Q: What does DFT (LDA) give for an Ag-for-Ru substitution (AgRu) in Ru2CoAl3 [P-3m1] (site fraction 1/12) (remark: doubtful: it includes the strain energy of another functional's geometry)?
A: The substitution energy is 0.55 eV.

Q: What does r2SCAN+rVV10 give for the (001) surface plane of MgHf2S4 [C2/m] (d_slab = 5.5 Å)?
A: The density of states within about 0.2 eV of the Fermi level is 0.643 states/eV per atom.

Task: estimate the DFT-r2SCAN result for Be substituting for B in Mg3BN3 [P4/mmm] (1 in 8).
Answer: lattice constant a 3.080 Å, lattice constant c 7.853 Å, mean distance from the doped site to its 2 nearest neighbours 1.516 Å and change in volume per atom -0.165 %

Task: estimate the TM result for a Lu-for-Pd substitution (LuPd) in Cu3Au-type PdCu3 (site fraction 1/8) (remark: doubtful: it includes the strain energy of another functional's geometry).
Answer: substitution energy 0.48 eV

Q: What does DFT-PBEsol give for Na3AsS4 [Pmn21] (remark: doubtful)?
A: The hole mass (harmonic mean over directions) is 2.833 m_e.

Task: estimate the DFT-PBEsol result for the (110) surface plane of TiTa4Mn5 [P4/mmm] (d_slab = 8.5 Å).
Answer: density of states within about 0.2 eV of the Fermi level 0.917 states/eV per atom, spin polarisation near the Fermi level -20.03 % and largest spin moment on one atom 1.547 μB

Task: estimate the DFT-PBEsol result for Ti substituting for Rh in CsCl-type RhIn [Pm-3m] (1 in 16) (remark: doubtful).
Answer: substitution energy 0.98 eV

Task: estimate the OFR2 result for YScC3N6 [Cm].
Answer: electron effective mass 0.88 m_e